Simulation summary

Hf$_{2}$ZrS$_{4}$Se$_{2}$ (space group P3m1), substitutional antimony on the selenium site (next to 3 Hf), 1 in 8 by HSE06+D3(BJ) → theoretical HOMO-LUMO gap 0.000 eV
Hf$_{4}$ZnAlN$_{2}$ (space group P$\bar{6}$m2) by PBEsol → ΔH$_{f}$ -1.10 eV atom⁻¹
Ti$_{5}$Rh$_{4}$Pt(110) slab (space group P4/mmm), 4.1 Å film by HSE06 → work function 4.18 eV
BiSb$_{6}$As (space group R3m) by SCAN → average volume per atom 30.1 A^3/atom